Sr6SnGeO2 in Imm2 by DFT-LDA -> energy of mixing from Sr3GeO and Sr3SnO in the Imma structure 6.799 meV/atom